Computed values

[r2SCAN molecular dynamics] initially bare Mo(110), then modified (added H: 3.6 per nm²), recoil ejection of H from the surface, kick along the outward normal to the H atom, which has 3 H-Mo bonds to the surface and is outermost, 0.84 nm² cell at 0 K, one trajectory after a recoil of 3.306 eV: force on H at 2.19 fs (positive back toward the surface) = 1.61 eV/Å, force on H at 4.71 fs (positive back toward the surface) = 1.95 eV/Å, force on H at 7.39 fs (positive back toward the surface) = 1.71 eV/Å, force on H at 11.99 fs (positive back toward the surface) = 0.68 eV/Å, force on H at 18.72 fs (positive back toward the surface) = 0.28 eV/Å